{"compound": "RhCu5Al6", "space_group": "Cmmm", "method": "r²SCAN", "atomic volume [Å³ per atom]": 12.9}
{"compound": "WBi2YO8", "space_group": "Cmmm", "method": "r²SCAN", "atomic volume [Å³ per atom]": 14.5}
{"compound": "Nb8V2Mo", "space_group": "C2/m", "method": "r²SCAN", "atomic volume [Å³ per atom]": 17.1}
{"compound": "V4CrIr5", "space_group": "P4/mmm", "method": "r²SCAN", "atomic volume [Å³ per atom]": 13.7}
{"compound": "Ra5SiI5", "space_group": "C2/m", "method": "r2SCAN+rVV10", "atomic volume [Å³ per atom]": 49.8}
{"compound": "Sc2HfAl9", "space_group": "P4/mmm", "method": "r²SCAN", "atomic volume [Å³ per atom]": 16.9}
{"compound": "C10H14LiN5O3", "space_group": "P-1", "method": "r2SCAN+rVV10", "atomic volume [Å³ per atom]": 9.8}
{"compound": "Zr3S4", "space_group": "Cmmm", "method": "r²SCAN", "atomic volume [Å³ per atom]": 19.7}
{"compound": "Mo3TiAs4", "space_group": "Pm", "method": "r²SCAN", "atomic volume [Å³ per atom]": 16.5}
{"compound": "Mo2W5Nb", "space_group": "I4/mmm", "method": "r²SCAN", "atomic volume [Å³ per atom]": 16.0}
{"compound": "PbEuLi2", "space_group": "Fm-3m", "method": "r²SCAN", "atomic volume [Å³ per atom]": 22.6}
{"compound": "NaCaScF6", "space_group": "P42nm", "method": "r²SCAN", "atomic volume [Å³ per atom]": 14.4}
{"compound": "ScNi3Zn2", "space_group": "P6/mmm", "method": "r²SCAN", "atomic volume [Å³ per atom]": 13.6}
{"compound": "C15H11FO", "space_group": "P-1", "method": "r2SCAN+rVV10", "atomic volume [Å³ per atom]": 9.5}
{"compound": "BeAg4Cl6", "space_group": "Cc", "method": "r2SCAN+rVV10", "atomic volume [Å³ per atom]": 21.7}
{"compound": "RhCu3Al6", "space_group": "P3m1", "method": "r²SCAN", "atomic volume [Å³ per atom]": 14.8}
{"compound": "Ba2RuIr3O12", "space_group": "Cm", "method": "r²SCAN", "atomic volume [Å³ per atom]": 14.1}
{"compound": "YCuSnTeSe2", "space_group": "Cmcm", "method": "r2SCAN+rVV10", "atomic volume [Å³ per atom]": 25.4}
{"compound": "Ga2NiY5", "space_group": "Pbam", "method": "r²SCAN", "atomic volume [Å³ per atom]": 24.9}
{"compound": "K3MgNi2F9", "space_group": "P-3m1", "method": "r2SCAN+U", "atomic volume [Å³ per atom]": 12.8}
{"compound": "AgRb2F5", "space_group": "P4/mmm", "method": "r²SCAN", "atomic volume [Å³ per atom]": 19.9}
{"compound": "ScY2LaP4", "space_group": "P2/m", "method": "r²SCAN", "atomic volume [Å³ per atom]": 23.2}
{"compound": "ScMnTlF6", "space_group": "P312", "method": "r2SCAN+U", "atomic volume [Å³ per atom]": 17.7}
{"compound": "Be13Np", "space_group": "Fm-3c", "method": "r²SCAN", "atomic volume [Å³ per atom]": 9.6}
{"compound": "AgMn2Hf3", "space_group": "P4/mmm", "method": "r²SCAN", "atomic volume [Å³ per atom]": 17.0}
{"compound": "FeLaSi2", "space_group": "R-3m", "method": "r²SCAN", "atomic volume [Å³ per atom]": 18.6}
{"compound": "C13H11F6N4P", "space_group": "P2_1/m", "method": "r2SCAN+rVV10", "atomic volume [Å³ per atom]": 9.5}
{"compound": "IrPuLi", "space_group": "P4/nmm", "method": "r²SCAN", "atomic volume [Å³ per atom]": 19.1}
{"compound": "Ba8Cu3In4N5", "space_group": "Immm", "method": "r2SCAN+rVV10", "atomic volume [Å³ per atom]": 24.9}
{"compound": "AgRu3Sc4", "space_group": "R-3m", "method": "r²SCAN", "atomic volume [Å³ per atom]": 17.0}
{"compound": "EuI2O6", "space_group": "C2/c", "method": "r²SCAN", "atomic volume [Å³ per atom]": 16.5}
{"compound": "NiMgLa2O6", "space_group": "C2/m", "method": "r2SCAN+U", "atomic volume [Å³ per atom]": 11.4}